Calculated properties

transition-state theory on rev-vdW-DF2//r2SCAN+rVV10 predicts that the reaction Ru(EtCp)(NC4H4) → Ru(EtCp)* + NC4H4* (Ru(EtCp)(NC4H4) = (ethylcyclopentadienyl)(pyrrolyl)ruthenium) on bare molybdenum(110) (10 Pa gas pressure, 1.12 nm² cell) (remark: this method missed its lab check on sticking probabilities; a higher saddle may lie on the way; the adsorbed molecule has a nearly broken bond; the product can fall back, so it assumes a further step that takes 1 s) has a log10 of the net rate per site in s⁻¹, ignoring competing reactions (150 °C) of -0.1, a log10 of the net rate per site in s⁻¹, ignoring competing reactions (250 °C) of -0.1, a log10 of the net rate per site in s⁻¹, ignoring competing reactions (350 °C) of 0.0 and a log10 of the net rate per site in s⁻¹, ignoring competing reactions (450 °C) of 0.0.

transition-state theory on rev-vdW-DF2//r2SCAN+rVV10 gives the reaction O-H* + RuO4 → O-RuO3(OH)* on amorphous SiO2 after drying, with exposed, strained Si and a free OH coverage of 1.4 per nm² (10 Pa gas pressure, 1.45 nm² cell) (remark: this method missed its lab check on sticking probabilities; one patch of a glass that a learned potential made; the product can fall back, so it assumes a further step that takes 1 s; the slab has a lower form; with estimated vibrations) a log10 of the net rate per site in s⁻¹, ignoring competing reactions (150 °C) of -20.5, a log10 of the net rate per site in s⁻¹, ignoring competing reactions (250 °C) of -19.1, a log10 of the net rate per site in s⁻¹, ignoring competing reactions (350 °C) of -18.1 and a log10 of the net rate per site in s⁻¹, ignoring competing reactions (450 °C) of -17.4.

transition-state theory on rev-vdW-DF2//r2SCAN+rVV10 predicts that the reaction HfCp(NMe2)3 → Hf(C5H5)(NMe2)2* + NMe2* (HfCp(NMe2)3 = (cyclopentadienyl)tris(dimethylamido)hafnium) at a full inhibitor layer of hexanethiol (bound by HexSH → C6H13S* + ½ H2; 6.1 per nm²) on bare copper(111) (10 Pa gas pressure, 1.48 nm² cell) (remark: not checked against measurements; a surface atom is drawn up, over an unknown barrier; from a constrained structure, not a true saddle; its electronic state is in doubt; the final products' energy is unknown; with estimated vibrations) has a log10 of the net rate per site in s⁻¹, ignoring competing reactions (150 °C) of -47.6, a log10 of the net rate per site in s⁻¹, ignoring competing reactions (250 °C) of -39.6 and a log10 of the net rate per site in s⁻¹, ignoring competing reactions (350 °C) of -34.1.

transition-state theory on optB88-vdW//r2SCAN+rVV10 predicts that the reaction Mo(C6H6)2 → C12H11Mo* + H* (by C-H scission) at a full inhibitor layer of aniline (bound by aniline → C6H6N* + ½ H2; 2.0 per nm²) on bare W(110) (1.48 nm² cell, gas at 10 Pa) (remark: not checked against measurements; a spectator ligand has slipped on or left its metal; a structure isn't fully relaxed; an unconfirmed saddle; assumes that the H is carried off; other bonds change too; with estimated vibrations) has a log10 of the net rate per site in s⁻¹, ignoring competing reactions (150 °C) of -4.6, a log10 of the net rate per site in s⁻¹, ignoring competing reactions (250 °C) of -3.9 and a log10 of the net rate per site in s⁻¹, ignoring competing reactions (350 °C) of -3.3.